CsPbBrCl2 [Pmn21] | MS2 (remark: doubtful: it includes the strain energy of another functional's geometry) | formation energy -1.5 eV/atom
VPt3Se8 [P-3m1] | PBE+D3(BJ) | magnetic moment 0.1 μ_B/atom
Li2AgCd [F-43m] | rev-vdW-DF2 | computed E_gap 0.0 eV
GeSnO4 [C2] | PBEsol | volume per atom 19 Å^3/atom